DFT results

Cd2Mg3STe4 (space group R3m) / PBEsol (remark: doubtful) / one-third of the trace of the high-frequency dielectric tensor 6.419 / long-wavelength index of refraction (isotropic average) 2.534
LiAg4Br5 (space group #87) / SevenNet-l3i5 (machine-learned potential) / bulk modulus K 37 GPa
Ba2RuAlO6 (space group #225), +4.5% shear strain between [110] and [001] / r2SCAN+D3(BJ)-ATM (remark: not the ground state) / maximum atom-resolved spin moment 1.681 μB / ΔE vs. the undeformed cell 10.45 meV atom⁻¹ / shearing stress (τ) 6.083 GPa
Mg3Zn2CdCl6 (space group #12) / PBEsol (remark: doubtful: it relaxed to a cell whose proportions differ from the given one's by over 8%) / hole conductivity effective mass (directional harmonic mean) 0.390 mₑ / highest phonon frequency at q = 0 for the cell used in the calculation 371.6 cm^-1 / energy relative to the composition-weighted average of MgCdCl2 and MgZnCl2 in their R-3m forms -9.666 meV atom⁻¹
Ba6TiO8 (space group #225) / PET-MAD-S 1.6+D3(BJ) (machine-learned potential) / Hill shear modulus 43.26 GPa / E_VRH 111.1 GPa / single-crystal elastic constant C11 151.3 GPa / single-crystal elastic constant C12 53.25 GPa / single-crystal elastic constant C44 39.80 GPa / Poisson's ratio (Hill) 0.284
Ti2Sn3S7Se3 (space group #156), +1.5% uniaxial strain along [11-20], other dimensions held / rVV10 / wavenumber of the lowest-lying optical phonon at the Brillouin zone centre (negative if imaginary) 14.64 cm^-1
In8SnPb (space group #12), -0.8% biaxial strain in the (010) plane / PBEsol / volume per atom 26.0 Å3/atom
YbIn2Sb2 (space group P-3m1), on the lattice of YbCd2Sb2 / MACE-MPA-0 (machine-learned potential) / wavenumber of the lowest-lying optical phonon at the Brillouin zone centre (negative if imaginary) 48.26 cm^-1
CaLaAuGa (space group #216) / PET-OMat-S (machine-learned potential) / isotropic aggregate VP 3.336 km/s / polycrystalline transverse sound velocity 1.692 km/s / Debye temperature (elastic) 190.7 K
Ga2Se3 (space group Cmc21) / rVV10 / calculated band gap Eg 0.21 eV; vs experiment: Ga2Se3 (phase not stated): band gap 2.0 eV
TiRu2 (space group #227) / HISS+SOC / volume per atom 14.7 Å3/atom
SnPbSi6 (space group #111), on the lattice of SnGeSi6 / r2SCAN / average distance from each atom to its closest neighbor 2.384 Å / average Pb-site bond length (4 nearest neighbors) 2.546 Å
Ti3RuZnCd (space group #139) / PBEsol / density of electronic states g(E) within roughly 0.4 eV on either side of the Fermi level 0.797 states/eV per atom / Hill shear modulus 57.36 GPa / E_VRH 151.5 GPa / highest phonon frequency at q = 0 for the cell used in the calculation 297.2 cm^-1 / energy relative to the composition-weighted average of Ti3RuZn2 and Ti3RuCd2 in their P4/mmm forms 31.66 meV atom⁻¹ / Poisson's ratio (Hill) 0.321
Li2TlI3 (space group #115), at 1 GPa / r2SCAN (remark: without LO-TO splitting) / highest phonon wavenumber at q = 0 (without LO–TO splitting) 373 cm^-1
BaO3 (space group #41), at 7.5 GPa / MACE-MPA-0 (machine-learned potential) (remark: doubtful: it relaxed to a cell whose proportions differ from the given one's by over 8%) / volume per atom 15.8 Å3/atom
cubic niobium carbide / r2SCAN (remark: without LO-TO splitting) / highest phonon wavenumber at q = 0 (without LO–TO splitting) 511 cm^-1; vs experiment: zone-centre TO phonon 17 THz (zone-centre optical mode, TO and LO not distinguished)